Formula; Space group; Case; Theory; Remark; Average volume per atom [Å3/atom]
WMo; Amm2; -; DFT-PBEsol; -; 15.5
trigonal MnFe2; P-3m1, trigonal; -; DFT (LDA); -; 9.8
Ni3SO6; R3; +1.5% biaxial strain in the (0001) plane; MACE-MPA-0 (machine-learned potential); not the ground state; 9.6
hexagonal HfC; P-6m2, hexagonal; -; DFT-PBE; -; 13.2
Sn6S; P-31c; -1% biaxial strain in the (0001) plane; GFN1-xTB (tight binding); -; 19.7
tetragonal CoNiAl2; P4/mmm, tetragonal; -; EAM (force field); -; 13.2
cubic DyY; Pm-3m, cubic; -; DFT (LDA); not the ground state; 29.2
In2SbI; P63mc; +2% biaxial strain in the (0001) plane; PBE+D3(BJ); -; 41.1